With r2SCAN shifted to the HSE06 gap, we obtain for Ag3I6MnO18 (#2) a long-wavelength refractive index of 2.13, an electronic contribution to the dielectric constant of 4.53, a refractive index n (λ = 589 nm) of 2.22, a Δn (long-wavelength limit) of 0.160, an optical anisotropy Δn (589 nm) of 0.225 and a direct-transition absorption onset at α = 1 × 10⁴ cm⁻¹ of 2.59 eV.

Calculations on K2YBiTe4 (P2/m) with r2SCAN+rVV10 yield a C46 of 10.5 GPa.